Calculated properties

r2SCAN gives ordered SnSe$_{0.75}$Te$_{0.25}$ (R$\bar{3}$m) (+1.5% biaxial (0001) strain at constant perpendicular cell length) a lowest optical phonon at the zone centre (negative if imaginary) of -68.88 cm⁻¹.
r2SCAN gives WNi$_{3}$Ga$_{2}$ (P4/mmm) a volume of 12 Å³ per atom.